Calculated properties

| compound | system | theory | remark | result |
|---|---|---|---|---|
| β-Si$_3$N$_4$(0001) surface terminated with 6.0 NH$_2$ and 6.0 NH per nm² | band of the rock of NH2 bonded to Si (the 2nd highest in wavenumber of 3 such; one mode per cell) at the reacting site after the step N-H* + Hf(NEtMe)4 → N-Hf(NEtMe)3* + HNEtMe, 1.5 nm² cell | PBEsol | not checked against measurements; the product may have lower forms; less sure, as it couples to atoms that were held | infrared intensity (per cell, field normal to the surface) 1.5 km/mol |
| a 6-atom Bi cluster on Ru(0001) | lowest form found, unreacted with the surface | r2SCAN+rVV10 | this method missed its lab check; a larger cell may hold a lower, longer shape | binding energy per atom against isolated adatoms (positive if bound) -0.02 eV; energy to detach one atom as an isolated adatom -0.27 eV; binding energy per atom against free atoms (positive if bound) 4.27 eV; energy to split into adsorbed clusters of 4 and 2 atoms -0.44 eV; energy to split into adsorbed clusters of 3 and 3 atoms -0.52 eV |
| CH3 adsorbed on Al-terminated Al3Ta(110) | - | detailed balance with unit sticking on rev-vdW-DF2 | this method missed its lab check on binding energies | log10 of the desorption rate constant in s⁻¹ (200 °C) -6.2; log10 of the desorption rate constant in s⁻¹ (300 °C) -2.5; log10 of the desorption rate constant in s⁻¹ (400 °C) 0.1 |
| thermal ALD of RhAl on Al/Rh-terminated RhAl(110) from Rh(acac)3, then Al(CH3CH(CH2)CH3)3 | doses: 10 Pa for 2 s then 100 Pa for 10 s, with 5 s purges, acac: acetylacetonate | a mean-field microkinetic model on RPBE//rev-vdW-DF2 (worse than guessing on published processes) | this model missed its lab check; the model has no sink for the precursor's carbon, so any that stays limits growth; no growth of RhAl; that may be false, as this functional puts deposition too far uphill | net Al growth per cycle (100 °C) 0.00 atoms/nm²; net Rh growth per cycle (100 °C) 0.00 atoms/nm²; net Al growth per cycle (200 °C) 0.00 atoms/nm²; net Rh growth per cycle (200 °C) 0.00 atoms/nm²; net Al growth per cycle (300 °C) 0.00 atoms/nm²; net Rh growth per cycle (300 °C) 0.00 atoms/nm² |
| gaseous RhCl | - | ωB97M-V//PBE0-D3(BJ) | spin-orbit coupling is treated only roughly | energy of the broken-symmetry singlet relative to the triplet 24.2 kJ/mol |
| HCl adsorbed on Si(111), with one OH on each top Si atom | coverage 0.87 per nm², intact | CCSD(T)-corrected RPA+rSE//r2SCAN+rVV10 | not checked against measurements; partly dissociated, with a bond stretched by over 18%; an idealized termination | adsorption energy (negative if bound) -0.36 eV |
| isolated H⁰–C⁰ atom pair | lowest electronic state found, head-on collision, by centre-of-mass energy | scalar-relativistic Hartree-Fock | not checked against measurements | distance of closest approach (at 1 eV) 0.757 Å; distance of closest approach (at 3 eV) 0.706 Å; distance of closest approach (at 10 eV) 0.598 Å; distance of closest approach (at 30 eV) 0.458 Å; distance of closest approach (at 100 eV) 0.2858 Å; distance of closest approach (at 300 eV) 0.1498 Å |
| InAs | tungsten interstitial defect (W$_{\mathrm{i}}$), in the growth that favours it most, with chemical potentials relative to the elements of 0 eV for W | r2SCAN+rVV10 with HSE06 band edges | a lower state may be missing; not checked against measurements | formation energy with Fermi level at valence band top (charge +3) 3.85 eV; formation energy with Fermi level at valence band top (charge +2) 4.23 eV; formation energy with Fermi level in mid gap 4.49 eV |
| nitrogen substituting for oxygen in amorphous indium zinc oxide with In:Zn = 1:1 | at an O site originally bonded to Zn at 1.96 Å, In at 2.02 Å, In at 2.14 Å, Fermi level at the conduction band minimum, against ½N2 and ½O2 | HSE06 | a learned potential made the glass; not checked against measurements, and a related check on crystals missed; one site in one model | formation energy (charge +1) 5.05 eV; formation energy (charge -1) 4.44 eV |
| the third transition state in the aqueous oxidation of the Si-Si bond of SiH2F-SiH3 (a cluster model of silicon) by HO2⁻ | 3 further explicit waters, etchant at 1 mol/L, multistep oxidation; at this point: Si-O forms, Si-Si breaks and O-O breaks | B3LYP-D4/C-PCM | - | Si-Si distance (bond to the leaving group) 2.471 Å; magnitude of the imaginary frequency 400 cm-1 |
| reactant complex (RC) of the oxidative addition RhCl(CO)(g) + SiH$_2$Cl$_2$(g) → Rh(SiH$_2$Cl)Cl$_2$(CO)(g) | triplet | PW6B95-D3(BJ)//ωB97X-D3(BJ) | not checked against measurements | enthalpy at 298 K relative to the separated reactants -42.8 kJ/mol |
| isolated Rb⁰–Tc⁰ atom pair | lowest electronic state found, head-on collision, by centre-of-mass energy | scalar-relativistic r2SCAN | not checked against measurements | distance of closest approach (at 1000 eV) 0.650 Å; distance of closest approach (at 3000 eV) 0.4649 Å |
| Si(GeH$_3$)$_2$F-GeH$_3$ + HO$_2$⁻ reaction in aqueous solution (Si–Ge bond oxidation, SiGe cluster model) | 3 further explicit waters, etchant at 1 mol/L, multistep oxidation | ωB97M-V/SMD//B3LYP-D4 | this method missed its lab check; the change with temperature is unreliable; rough, as its top isn't a saddle; ωB97M-V's barriers for Ge and SiGe are far above those from measured etch rates | Gibbs energy barrier at 80 °C (largest rise from the reactants or any minimum reached first, even off the path) 43.2 kJ/mol; log10 of the Eyring rate per bond in s⁻¹ (80 °C, 1 mol/L of etchant) 6.5 |
| association complex formed by SiH₂Cl₂ and AlCl₃ in the gas phase before they exchange ligands to yield SiHCl₃ and AlHCl₂ | singlet | ωB97M-V//ωB97X-D3(BJ) | not checked against measurements | enthalpy at 298 K relative to the separated reactants -43.8 kJ/mol |
| reaction Si(SiH$_3$)(OH)$_2$-SiH$_3$ + F⁻ (Si-Si cleavage, aqueous, Si cluster model) | 3 further explicit waters, etchant at 1 mol/L, associative path | ωB97M-V/SMD//B3LYP-D4 | this method missed its lab check | electronic energy of the product complex relative to the separated reactants -148.2 kJ/mol |
| C dangling bond (backed by three C) near the interface of SiO2 on diamond(111) | 0.8 Å into the diamond from interface 2, total charge 0, reaction: C• + H2 → C-H + H | r2SCAN | one path at one site in one model; only H's modes are counted; not checked against measurements | zero-point correction to the forward barrier (with hydrogen) -0.070 eV; zero-point correction to the forward barrier (with deuterium) -0.049 eV; zero-point correction to the reverse barrier (with hydrogen) -0.064 eV; zero-point correction to the reverse barrier (with deuterium) -0.045 eV; zero-point correction to the reaction energy (with hydrogen) -0.006 eV; zero-point correction to the reaction energy (with deuterium) -0.004 eV |